We ran r2SCAN on HSE06 geometries on C on the Si site next to a vacant Si site in 4H-silicon carbide (4H polytype, charge -3, spin 1/2, on the hexagonal site of Si and the quasi-cubic site of Si, about Cs symmetry, nucleus: C with 3 Si at 1.77 to 1.78 Å, 3.42 Å from the atom with the most spin, mean of 2 alike) (remark: in a test radical the isotropic part was over 25% off the all-electron value) and found that its isotropic HFCC for ¹³C is 11.6 MHz and its axial component b of the carbon-13 hyperfine tensor (A∥ = a + 2b) is 3.54 MHz.